First-principles data

Sc4Fe2InAl in Pmmm, (010) plane strained biaxially by +2.4%; PBE; cell length a: 3.294 Å; length of lattice vector b: 6.337 Å; c: 7.170 Å; crystal density: 4.808 g/cc; avg. NN distance rNN: 2.816 Å; min. Fe–1NN distance: 2.718 Å